Computed values

aqueous [Cd(C3H2O4)(OH)(H2O)4]⁻ ion, octahedral, singlet, ligand bound by 1 carboxyl O; ligand, in any protonation state: malonate; ωB97M-V/SMD//B3LYP-D4 with 12 explicit outer waters; total IAO charge on the outer water molecules: -0.34 e
fluorite CaF2, phosphorus-on-calcium substitution, dopant-favourable growth limit, (Δμ_P, Δμ_Ca) = (0, -5.93) eV with respect to the elements; r2SCAN with HSE06 band edges (remark: not checked against measurements); energy of formation for net charge +1 with the electron chemical potential at the VBM: -1.90 eV; ΔHf (EF = E_VBM + Eg/2): 2.82 eV
non-crystalline Ga-Zn oxide of metal composition Ga:Zn = 1:2, O atom (neighbours Zn at 1.88 Å (which has 4 O), Zn at 1.91 Å (3 O), Zn at 1.93 Å (4 O)), quenched, defect-free, sample ID 4, 1 eV broadening applied, energy calibrant: measured ZnO peak; LAK with a full core hole on r2SCAN geometries (remark: such values missed their lab check; a learned potential made the glass); O K-edge onset energy (σ = 0.25 Mb): 531.65 eV; O K-edge XAS centroid (528–548 eV): 538.35 eV; O K-edge XAS peak position (1st of 4 peaks): 533.8 eV; E_peak (O K-edge XAS, 2nd of 4 peaks): 541.9 eV; oxygen K-edge NEXAFS peak position (3rd peak out of 4): 544.1 eV; O K-edge XANES peak energy (peak 4 of 4): 546.9 eV
zircon (ZrSiO4), ruthenium-on-silicon substitution; r2SCAN meta-GGA (remark: the spin is unsure); local magnetic moment on the Ru atom in charge state +2, within its PAW sphere: 1.13 μB; local magnetic moment on the Ru atom in charge state -2, within its PAW sphere: 1.54 μB; local magnetic moment on the Ru atom in charge state -3, within its PAW sphere: 0.91 μB
bare Mo(110), one impact of a neutral 50 eV Ar atom, incident at 75° from the normal, on a line that passes 1.79 Å from Mo at the top and 1.24 Å from Mo at the top, slab at 0 K, depths below the host's highest atom, negative above it; r2SCAN molecular dynamics (remark: one trajectory, not a mean); kinetic energy of the projectile at t = 25.9 fs: 49.90 eV; kinetic energy of the projectile at t = 30.1 fs: 49.82 eV; kinetic energy of the projectile at t = 61.4 fs: 46.84 eV; kinetic energy of the projectile at t = 94 fs: 47.83 eV; kinetic energy of the projectile at t = 128 fs: 48.81 eV; kinetic energy of the projectile at t = 161.9 fs: 48.80 eV
GaInZnO4 (R3m), gadolinium-on-zinc substitution, ordered model, q = +1, n_def = 1×10²⁰ cm⁻³, without phonon-carrier scattering; r2SCAN + T-matrix and Boltzmann transport (remark: this method missed its lab check on dopants that give free carriers; the defect's scattering is probably a little low; the real, disordered material conducts heat much less well); average inverse relaxation time for phonon-defect scattering at 0.5 THz (force-constant change ΔK only): 0.096 ns⁻¹; average inverse relaxation time for phonon-defect scattering at 1 THz (force-constant change ΔK only): 1.6 ns⁻¹; average inverse relaxation time for phonon-defect scattering at 1.5 THz (force-constant change ΔK only): 15 ns⁻¹; average inverse relaxation time for phonon-defect scattering at 2 THz (force-constant change ΔK only): 21 ns⁻¹; average inverse relaxation time for phonon-defect scattering at 3 THz (force-constant change ΔK only): 61 ns⁻¹; average inverse relaxation time for phonon-defect scattering at 4 THz (force-constant change ΔK only): 22 ns⁻¹
Al3InP4 (P-43m), hydrogen at an interstitial site, ordered phase of the alloy; r2SCAN meta-GGA; hydrogen Bader net charge at a total defect charge of +1: -0.55 e; hydrogen Bader net charge at a total defect charge of -1: -0.77 e
rutile SnO2 (P42/mnm), cobalt-on-tin substitution, spin magnetic moments of 3 and 4 μB in charge states 0 and -1, respectively, metastable in charge state 0; DD-r2SCAN + one-dimensional multiphonon theory with HSE06 coupling (remark: from an extrapolated curve; other routes probably dominate; such values missed their lab check badly, and real capture can be far faster); direct NMP hole capture cross section, 300 K, charge state -1: 4.4e-18 cm²
Os (P63/mmc), Y migration by the vacancy mechanism, on Os's site, paired with a vacancy of Os; RPBE on r2SCAN geometries (remark: not checked against measurements); activation energy for migration within the (001) plane: 2.88 eV; upper bound on the barrier to 3D long-range migration, Em: 3.05 eV; E_saddle,max (solute hops) − E_min (solute–vacancy pair): 0.78 eV; solute–vacancy binding energy (positive = attractive): 0.92 eV
HfSiO4 (I41/amd), lanthanum-phosphorus pair (La_{Hf}–P_{Si}), net charge -2 e; r2SCAN meta-GGA; average Bader charge of 2 O atoms 3.1 Å from the defect center: -1.50 e; Bader atomic charge at a single Si site (distance to defect centre: 3.1 Å): 3.13 e; Bader atomic charge at a single O site (distance to defect centre: 3.2 Å): -1.50 e; Bader atomic charge at a single O site (distance to defect centre: 3.7 Å): -1.50 e; Bader atomic charge at a single Hf site (distance to defect centre: 3.7 Å): 2.72 e; Bader atomic charge at a single O site (distance to defect centre: 3.9 Å): -1.46 e
m-ZrO2, fluorine-yttrium pair (F_{O}–Y_{Zr}), charge-state-specific ground-state geometry; DD-r2SCAN (remark: not checked against measurements); lowest principal value of the force dipole tensor at defect charge q = 0 (positive when it dilates the crystal): 4.8 eV; intermediate eigenvalue of the elastic dipole tensor in charge state 0 (positive for lattice expansion): 7.9 eV; largest principal value of the elastic dipole tensor in charge state 0 (positive for lattice expansion): 11.6 eV
Ti2CN (I41/amd), zinc diffusion by exchange with a vacancy, ordered-alloy cell, substitutional defect at Ti as a complex with a Ti monovacancy; RPBE on r2SCAN geometries (remark: the same calculation in r2SCAN missed its lab check); Q at fixed vacancy concentration: 3.65 eV